DFT results

molybdenum (space group Im$\bar{3}$m, no. 229), Ni_Mo + C_i defect complex, 108-site supercell by PBEsol on rescaled r²SCAN geometries (remark: not checked against measurements; the interaction reaches far, so further shells and periodic images may matter) -> maximum binding energy among the configurations examined (attraction positive) 1.162 eV